[LDA] FeMoPBi (P3m1), +1.12% shear strain between [0001] and [1-100]: calculated energy band gap = 0.00 eV
[PET-OMat-S (machine-learned potential)] Ga3In2P2As3 (#44), at 4 GPa: mean atomic volume = 23.4 Å³ per atom
[r²SCAN] In5GaN6 (P31m) (remark: doubtful: the gap is so narrow that the bands may be inverted): directionally averaged hole effective mass (harmonic mean) = 0.126 m_e
[GGA-PBE] BaCo2As4 (Fddd): formation energy per atom = -0.44 eV atom⁻¹